First-principles data

m-phase HfO₂ (P21/c) with a tin content of 6.25% of all cations, -2% biaxial strain relative to the polar phase's (111) plane, lowest-energy orientation for this phase, one Hf₃₀Sn₂O₆₄ SQS cell by LDA (remark: not checked against measurements; the monoclinic phase is strongly distorted) => one third of the trace of the static dielectric tensor at fixed strain 19.7, static permittivity normal to the film at fixed strain, with its long axis at about 55° to the film's normal, its twofold axis at about 55° to the film's normal and the normal within its acute angle 19.2, mean electronic dielectric constant 4.95, lowest principal low-frequency permittivity at constant strain, electronic plus ionic 14.6, middle eigenvalue of the static dielectric tensor at fixed strain 19.3, largest eigenvalue of the static dielectric tensor at fixed strain 25.3
Ge-doped tetragonal Hf₀.₅Zr₀.₅O₂ (P42/nmc) with 6.25% of the cation sites substituted, +1% biaxial strain relative to the polar phase's (111) plane, lowest-energy orientation for this phase, one Hf₁₅Zr₁₅Ge₂O₆₄ SQS cell by r²SCAN+rVV10 (remark: this method missed its lab check; the tetragonal cell is distorted, and is tetragonal only on average) => one third of the trace of the static dielectric tensor at fixed strain 35.5, strain-clamped static relative permittivity normal to the film, c axis at about 55° to the normal 34.6, lowest principal low-frequency permittivity at constant strain, electronic plus ionic 19.1, middle eigenvalue of the static dielectric tensor at fixed strain 41.1, largest eigenvalue of the static dielectric tensor at fixed strain 46.2
polar orthorhombic ZrO₂ (space group Pca2_1) with 3.12% of the cations replaced by Ga and 3.12% by Ta, fully relaxed, single Zr₃₀GaTaO₆₄ SQS by r²SCAN+rVV10 => one third of the trace of the static dielectric tensor at fixed strain 25.6, static dielectric constant for E ∥ a (long axis), clamped cell 21.4, static relative permittivity εr along the b axis at constant strain 27.6, static relative permittivity εr along the polar c-axis at constant strain 27.8
polar orthorhombic Hf₀.₅Zr₀.₅O₂ (space group Pca2_1) with 6.25% of the cations replaced by Lu and 6.25% by Ta, fully relaxed, single Hf₁₄Zr₁₄Lu₂Ta₂O₆₄ SQS by LDA => one third of the trace of the static dielectric tensor at fixed strain 23.0, static dielectric constant for E ∥ a (long axis), clamped cell 20.4, static relative permittivity εr along the b axis at constant strain 25.5, static relative permittivity εr along the polar c-axis at constant strain 23.0
m-phase ZrO₂ (P21/c) with a germanium content of 6.25% of all cations, -1% biaxial strain relative to the polar phase's (001) plane, lowest-energy orientation for this phase, one Zr₃₀Ge₂O₆₄ SQS cell by LDA (remark: not checked against measurements) => one third of the trace of the static dielectric tensor at fixed strain 19.2, zero-frequency out-of-plane permittivity, strain-clamped, with the long axis along the film normal and an in-plane twofold axis 16.1, mean electronic dielectric constant 5.30, lowest principal low-frequency permittivity at constant strain, electronic plus ionic 15.9, middle eigenvalue of the static dielectric tensor at fixed strain 20.4, largest eigenvalue of the static dielectric tensor at fixed strain 21.4
Hf₀.₅Zr₀.₅O₂ (polar orthorhombic, No. 29) doped with V on 12.5% of cation sites and N on 6.25% of anion sites, fully relaxed, single Hf₁₄Zr₁₄V₄O₆₀N₄ SQS by LDA => one third of the trace of the static dielectric tensor at fixed strain 27.5, static dielectric constant for E ∥ a (long axis), clamped cell 21.4, static relative permittivity εr along the b axis at constant strain 30.2, static relative permittivity εr along the polar c-axis at constant strain 31.0
a (001) superlattice of rutile TiO2 and SiO2, 2 and 2 cation planes in turn, stress-free, space group P-421m, the ideal rutile cell's axes a ≤ b, single domain at 0 K and fixed strain by LDA (remark: the same calculation in r2SCAN+rVV10 missed its lab check; functionals disagree on whether it's polar; undoped rutile TiO2 comes out much too soft) => average static dielectric constant 680, out-of-plane εs 26.2, static κ along the a axis 1000, zero-frequency dielectric constant for E ∥ b 1000, c-axis static dielectric constant 26.2
TiO₂:Y (rutile, 2 Y_Ti + 1 V_O in 8 f.u.), lowest-energy config. found, zero-stress cell, s.g. Imm2, ideal-rutile axes a ≤ b, monodomain, const. strain, 0 K by r²SCAN+rVV10 with PBEsol's Born charges and ε∞ (remark: this method missed its lab check; undoped rutile TiO2 comes out much too soft) => average static dielectric constant 34.4, static κ along the a axis 29.3, zero-frequency dielectric constant for E ∥ b 29.3, c-axis static dielectric constant 44.5
polar orthorhombic ZrO₂ (space group Pca2_1) with 3.12% of the cations replaced by Ca and 6.25% by Ta, fully relaxed, single Zr₂₉Ta₂CaO₆₄ SQS by r²SCAN+rVV10 => one third of the trace of the static dielectric tensor at fixed strain 25.3, static dielectric constant for E ∥ a (long axis), clamped cell 21.8, static relative permittivity εr along the b axis at constant strain 27.5, static relative permittivity εr along the polar c-axis at constant strain 26.6
polar orthorhombic (Pca21) ZrO2 with Er on 6.25% of the cation sites and compensating vacancies on 1.56% of the O sites, stress-free, one quasi-random Zr30Er2O63 cell by r2SCAN => one third of the trace of the static dielectric tensor at fixed strain 25.9, static dielectric constant for E ∥ a (long axis), clamped cell 21.6, static relative permittivity εr along the b axis at constant strain 27.3, static relative permittivity εr along the polar c-axis at constant strain 28.9
monoclinic (P21/c) HfO2 with Al on 6.25% of the cation sites and compensating vacancies on 1.56% of the O sites, with the dopants filling adjacent cation planes in turn, normal to the polar phase's c axis, stress-free, Hf30Al2O63 cell by HSE06 => one third of the trace of the static dielectric tensor at fixed strain 16.9, lowest principal low-frequency permittivity at constant strain, electronic plus ionic 14.6, middle eigenvalue of the static dielectric tensor at fixed strain 17.1, largest eigenvalue of the static dielectric tensor at fixed strain 18.8
vacancy-compensated Ca-doped Hf₀.₅Zr₀.₅O₂ (monoclinic, P21/c) with 3.12% Ca on cation sites and 1.56% vacancies on O sites, -1% biaxial strain relative to the polar phase's (111) plane, lowest-energy orientation for this phase, one Zr₁₆Hf₁₅CaO₆₃ SQS cell by r2SCAN (remark: not checked against measurements; the monoclinic phase is strongly distorted) => one third of the trace of the static dielectric tensor at fixed strain 23.7, static permittivity normal to the film at fixed strain, with its long axis at about 55° to the film's normal, its twofold axis at about 55° to the film's normal and the normal within its acute angle 21.6, mean electronic dielectric constant 4.64, lowest principal low-frequency permittivity at constant strain, electronic plus ionic 16.3, middle eigenvalue of the static dielectric tensor at fixed strain 22.8, largest eigenvalue of the static dielectric tensor at fixed strain 32.1
Be-substituted rocksalt MgO (2 Be_Mg per 16-f.u. cell), one quasi-random cell, (111) film clamped to the lattice of NbN, space group P1, pseudocubic axes a ≤ b ≤ c, single domain at 0 K and fixed strain by PBEsol (remark: the same calculation in r2SCAN+rVV10 missed its lab check; r2SCAN+rVV10 misses the rise in permittivity seen in real (Be,Mg)O films) => average static dielectric constant 12.7, static k value in the film thickness direction 12.3, static κ along the a axis 12.1, zero-frequency dielectric constant for E ∥ b 12.2, c-axis static dielectric constant 13.7
polar orthorhombic ZrO₂ (space group Pca2_1) with 6.25% of the cations replaced by Sc and 6.25% by Ta, fully relaxed, single Zr₂₈Sc₂Ta₂O₆₄ SQS by LDA => one third of the trace of the static dielectric tensor at fixed strain 24.7, static dielectric constant for E ∥ a (long axis), clamped cell 21.5, static relative permittivity εr along the b axis at constant strain 27.0, static relative permittivity εr along the polar c-axis at constant strain 25.6
Sr-doped polar orthorhombic Hf₀.₅Zr₀.₅O₂ (Pca2₁) with Sr on 9.38% of cation sites and charge-compensating vacancies on 4.69% of O sites, fully relaxed, single Zr₁₅Hf₁₄Sr₃O₆₁ SQS by r2SCAN => one third of the trace of the static dielectric tensor at fixed strain 25.1, static dielectric constant for E ∥ a (long axis), clamped cell 21.9, static relative permittivity εr along the b axis at constant strain 25.4, static relative permittivity εr along the polar c-axis at constant strain 28.0
Y,Si-codoped polar orthorhombic (Pca2_1) HfO₂ with Y on 12.5% and Si on 6.25% of the cation sites and compensating vacancies on 3.12% of the O sites, fully relaxed, single Hf₂₆Y₄Si₂O₆₂ SQS by HSE06 (remark: the polar phase is strongly distorted) => one third of the trace of the static dielectric tensor at fixed strain 30.7, static dielectric constant for E ∥ a (long axis), clamped cell 20.4, static relative permittivity εr along the b axis at constant strain 25.0, static relative permittivity εr along the polar c-axis at constant strain 46.6
ZrO₂ in the tetragonal P42/nmc structure with Fe replacing 6.25% of the cations, charge-balanced by vacancies on 1.56% of the O sites, fully relaxed, single Zr₃₀Fe₂O₆₃ SQS by HSE06 (remark: the same calculation in r2SCAN+rVV10 missed its lab check; the cell is held, and may deform if free) => one third of the trace of the static dielectric tensor at fixed strain 50.9, lowest principal low-frequency permittivity at constant strain, electronic plus ionic 19.8, middle eigenvalue of the static dielectric tensor at fixed strain 57.0, largest eigenvalue of the static dielectric tensor at fixed strain 75.8
tetragonal (P42/nmc) HfO2 with Sc on 3.12% of the cation sites and Ta on 3.12% of the cation sites, stress-free, one quasi-random Hf30ScTaO64 cell by r²SCAN+rVV10 (remark: this method missed its lab check; the cell is held, and may deform if free; linear only in small fields; functionals disagree widely) => one third of the trace of the static dielectric tensor at fixed strain 86.1, lowest principal low-frequency permittivity at constant strain, electronic plus ionic 17.5, middle eigenvalue of the static dielectric tensor at fixed strain 107.3, largest eigenvalue of the static dielectric tensor at fixed strain 133.6
HfO₂ in the tetragonal P42/nmc structure with Sc replacing 12.5% of the cations, charge-balanced by vacancies on 3.12% of the O sites, +2% biaxial strain relative to the polar phase's (001) plane, lowest-energy orientation for this phase, one Hf₂₈Sc₄O₆₂ SQS cell by r²SCAN+rVV10 (remark: this method missed its lab check; the tetragonal cell is distorted, and is tetragonal only on average) => one third of the trace of the static dielectric tensor at fixed strain 27.3, clamped out-of-plane static dielectric constant with the c axis lying in the film plane 30.5, lowest principal low-frequency permittivity at constant strain, electronic plus ionic 17.7, middle eigenvalue of the static dielectric tensor at fixed strain 24.8, largest eigenvalue of the static dielectric tensor at fixed strain 39.2
Hf₀.₅Zr₀.₅O₂ in the tetragonal P42/nmc structure with Mg replacing 3.12% of the cations, charge-balanced by vacancies on 1.56% of the O sites, 0% biaxial strain relative to the polar phase's (111) plane, lowest-energy orientation for this phase, one Zr₁₆Hf₁₅MgO₆₃ SQS cell by PBEsol (remark: the same calculation in r2SCAN+rVV10 missed its lab check) => one third of the trace of the static dielectric tensor at fixed strain 58.7, strain-clamped static relative permittivity normal to the film, c axis at about 55° to the normal 64.4, lowest principal low-frequency permittivity at constant strain, electronic plus ionic 20.2, middle eigenvalue of the static dielectric tensor at fixed strain 68.9, largest eigenvalue of the static dielectric tensor at fixed strain 87.1
polar o-phase ZrO₂ (Pca2_1) doped with Sc on 6.25% of cation sites, with 1.56% of the O sites vacant for charge compensation and a further 3.12% vacant uncompensated, fully relaxed, single Zr₃₀Sc₂O₆₁ SQS by r²SCAN+rVV10 (remark: not checked against measurements) => one third of the trace of the static dielectric tensor at fixed strain 25.6, mean electronic dielectric constant 5.45, static dielectric constant for E ∥ a (long axis), clamped cell 21.4, static relative permittivity εr along the b axis at constant strain 26.2, static relative permittivity εr along the polar c-axis at constant strain 29.1
vacancy-compensated Ba-doped Hf₀.₅Zr₀.₅O₂ (monoclinic, P21/c) with 3.12% Ba on cation sites and 1.56% vacancies on O sites, fully relaxed, single Zr₁₆Hf₁₅BaO₆₃ SQS by r²SCAN+rVV10 => one third of the trace of the static dielectric tensor at fixed strain 18.9, lowest principal low-frequency permittivity at constant strain, electronic plus ionic 15.6, middle eigenvalue of the static dielectric tensor at fixed strain 20.1, largest eigenvalue of the static dielectric tensor at fixed strain 20.9
polar orthorhombic (Pca21) HfO₂ with 12.5% Ce on the cation sites, the dopants clustered on neighbouring sites, fully relaxed Hf₂₈Ce₄O₆₄ supercell by PBEsol => one third of the trace of the static dielectric tensor at fixed strain 25.2, static dielectric constant for E ∥ a (long axis), clamped cell 22.2, static relative permittivity εr along the b axis at constant strain 27.2, static relative permittivity εr along the polar c-axis at constant strain 26.1
polar orthorhombic (Pca21) Hf0.5Zr0.5O2 with Al on 3.12% of the cation sites and Ta on 3.12% of the cation sites, stress-free, one quasi-random Hf15Zr15AlTaO64 cell by r²SCAN+rVV10 => one third of the trace of the static dielectric tensor at fixed strain 23.3, static dielectric constant for E ∥ a (long axis), clamped cell 20.0, static relative permittivity εr along the b axis at constant strain 25.2, static relative permittivity εr along the polar c-axis at constant strain 24.8
rutile-structured TiO₂ with 1 lutetium substituted for titanium and 1 interstitially incorporated hydrogen per 8 formula units, lowest in energy of the configurations sampled, zero-stress P1 structure, undistorted rutile axes a ≤ b, monodomain at 0 K with strain held fixed by LDA (remark: the same calculation in r2SCAN+rVV10 missed its lab check; undoped rutile TiO2 comes out much too soft) => average static dielectric constant 73.4, static κ along the a axis 65.9, zero-frequency dielectric constant for E ∥ b 72.7, c-axis static dielectric constant 81.6
polar orthorhombic (Pca21) HfO2 with Sc on 9.38% of the cation sites and P on 9.38% of the cation sites, stress-free, one quasi-random Hf26Sc3P3O64 cell by r2SCAN => one third of the trace of the static dielectric tensor at fixed strain 21.7, static dielectric constant for E ∥ a (long axis), clamped cell 19.2, static relative permittivity εr along the b axis at constant strain 21.3, static relative permittivity εr along the polar c-axis at constant strain 24.6
P42/nmc tetragonal Hf₀.₅Zr₀.₅O₂ containing 9.38% yttrium and 9.38% phosphorus on the metal sites, fully relaxed, single Hf₁₃Zr₁₃Y₃P₃O₆₄ SQS by r²SCAN+rVV10 (remark: this method missed its lab check; the tetragonal cell is distorted, and is tetragonal only on average) => one third of the trace of the static dielectric tensor at fixed strain 31.7, lowest principal low-frequency permittivity at constant strain, electronic plus ionic 23.0, middle eigenvalue of the static dielectric tensor at fixed strain 29.9, largest eigenvalue of the static dielectric tensor at fixed strain 42.4
vacancy-compensated Mg-doped HfO₂ (monoclinic, P21/c) with 6.25% Mg on cation sites and 3.12% vacancies on O sites, +2% biaxial strain relative to the polar phase's (001) plane, lowest-energy orientation for this phase, one Hf₃₀Mg₂O₆₂ SQS cell by LDA (remark: not checked against measurements) => one third of the trace of the static dielectric tensor at fixed strain 16.6, static relative permittivity perpendicular to the film, strain fixed, long and twofold axes in-plane 18.3, mean electronic dielectric constant 4.82, lowest principal low-frequency permittivity at constant strain, electronic plus ionic 14.5, middle eigenvalue of the static dielectric tensor at fixed strain 17.1, largest eigenvalue of the static dielectric tensor at fixed strain 18.3
perovskite LaScO3, (110) film at 0% biaxial strain, space group P-1, pseudocubic axes a ≤ b, single domain at 0 K and fixed strain by PBEsol (remark: not checked against measurements) => average static dielectric constant 31.8, static k value in the film thickness direction 32.1, static κ along the a axis 32.9, zero-frequency dielectric constant for E ∥ b 31.4, c-axis static dielectric constant 31.1
Hf₀.₅Zr₀.₅O₂ in the tetragonal P42/nmc structure with Bi replacing 18.8% of the cations, charge-balanced by vacancies on 4.69% of the O sites, fully relaxed, single Hf₁₃Zr₁₃Bi₆O₆₁ SQS by r2SCAN (remark: the same calculation in r2SCAN+rVV10 missed its lab check; the tetragonal cell is distorted, and is tetragonal only on average) => one third of the trace of the static dielectric tensor at fixed strain 39.1, lowest principal low-frequency permittivity at constant strain, electronic plus ionic 33.9, middle eigenvalue of the static dielectric tensor at fixed strain 38.6, largest eigenvalue of the static dielectric tensor at fixed strain 44.7
P42/nmc tetragonal ZrO₂ containing 6.25% lanthanum and 6.25% tantalum on the metal sites, -2% biaxial strain relative to the polar phase's (001) plane, lowest-energy orientation for this phase, one Zr₂₈La₂Ta₂O₆₄ SQS cell by r²SCAN+rVV10 (remark: this method missed its lab check) => one third of the trace of the static dielectric tensor at fixed strain 46.1, zero-frequency relative permittivity along the film normal at constant strain, with the tetrad axis parallel to the normal 22.8, lowest principal low-frequency permittivity at constant strain, electronic plus ionic 22.5, middle eigenvalue of the static dielectric tensor at fixed strain 53.6, largest eigenvalue of the static dielectric tensor at fixed strain 62.2
La,Sc-codoped polar orthorhombic (Pca2_1) HfO₂ with La on 3.12% and Sc on 3.12% of the cation sites and compensating vacancies on 1.56% of the O sites, fully relaxed, single Hf₃₀LaScO₆₃ SQS by HSE06 => one third of the trace of the static dielectric tensor at fixed strain 21.4, static dielectric constant for E ∥ a (long axis), clamped cell 19.2, static relative permittivity εr along the b axis at constant strain 22.3, static relative permittivity εr along the polar c-axis at constant strain 22.7